First-principles data

| Crystal | Space group | System | Theory | Remark | Work function [eV] |
|---|---|---|---|---|---|
| ZrReSe4 | C2/m | 2D sheet, layer number N = 1 | HSE | - | 5.53 |
| Ni3Al | Pmmn | (100) slab, 6.1 Å thick film | HSE | - | 4.82 |
| Ca4Pt3 | R-3m | (10-11) slab, 8.3 Å thick film | r2SCAN+SOC | - | 2.43 |
| Ti2ZnN MAX phase | - | (10-10) slab, 7.8 Å thick film | HSE | - | 3.90 |
| MgTi2C | R3m | (11-20) slab, 6.1 Å thick film | r²SCAN | - | 3.28 |
| Sc2TaNbGe2 | P-4m2 | (001) slab, 22.1 Å thick film | vdW-DF-C09 | - | 2.25 |
| CaPtGe | P-62m | (10-10) slab, 18.2 Å thick film | GGA-PBEsol | - | 2.91 |
| alpha″-Fe8N | - | (101) slab, 4.1 Å thick film | GGA-PBEsol | - | 4.85 |
| LaInO | P4/nmm | (100) slab, 4.0 Å thick film | GGA-PBEsol | doubtful | 2.87 |
| NaCl-type NpSb | - | (001) slab, 15.3 Å thick film | GGA-PBEsol | - | 4.04 |
| Na2TaVSe4 | P-6m2 | (11-20) surface, 3.5 Å film | r2SCAN+D3(BJ)-ATM | - | 4.18 |
| YGa3Al2 | P-3m1 | (10-10) slab, 7.8 Å thick film | MS0 | - | 4.33 |
| ZrTi2SnSe8 | P2/m | 2D sheet, 2-layer | DFT-LDA | doubtful | 5.91 |
| ZrPd2In | - | film, in (110) orientation,, t ≈ 7 Å, outermost In atoms replaced with Pb | TASK | - | 3.61 |
| MnSi2 | I4/mmm | (001) slab, 7.3 Å thick film | BLYP+SOC | - | 4.17 |
| Mg3Ru | I4/mmm | (100) slab, 8.2 Å thick film | GGA-PBEsol | - | 3.58 |
| ScPdAu4 | C2/m | (010) slab, 8.6 Å thick film | HSE | - | 4.80 |
| Hf2S3Te | - | As substituting for Te in a sheet, 1 in 6 | GAM | doubtful | 5.42 |
| Mg8Au3Sn2 | Cmmm | (110) slab, 7.6 Å thick film | HSE | - | 3.75 |
| Fe3Pt2Pd | - | film, in (101) orientation,, ~10 Å thick ({301} of the parent tetragonal lattice), outermost Pt replaced by Ag | DFT-LDA | - | 4.53 |
| RhCoNiAl3 | P4mm | (110) slab, 8.2 Å thick film | GGA-PBEsol | - | 4.88 |
| CuGa2AsTe2 | - | film, in (100) orientation,, thickness: approx. 10 Å, indexing: ordered cell | GGA-PBEsol | - | 4.12 |
| CaMnSb2 | P4/nmm | (100) slab, 6.4 Å thick film | r²SCAN | not the ground state | 3.71 |
| TiNb2Ru3 | P4/mmm | (101) surface, 11.6 Å film | r²SCAN | - | 4.13 |
| Sc2RuPd | P4/mmm | (110) slab, 4.6 Å thick film | v2-sregTM | - | 3.92 |
| Nb2Mo3 | R-3m | (11-20) surface, 9.0 Å film | rMS-RPBEl | - | 4.25 |
| Pd5Ag2 | C2/c | (001) slab, 7.1 Å thick film | r2SCAN+SOC | - | 4.67 |
| YZr2N3 | P-3m1 | (11-20) slab, 9.8 Å thick film | HSE | - | 2.76 |
| Mo3Cr4 | I4/mmm | (110) slab, 4.2 Å thick film | HSE | - | 4.62 |
| TaCo4Al3 | I4/mmm | (100) slab, 4.1 Å thick film | r²SCAN | - | 4.75 |
| Mg4Pt2Ga3 | C2/m | (110) slab, 8.1 Å thick film | DFT-LDA | - | 3.55 |
| Ti3MoRu2 | P4/mmm | (101) surface, 11.6 Å film | BLYP | - | 2.96 |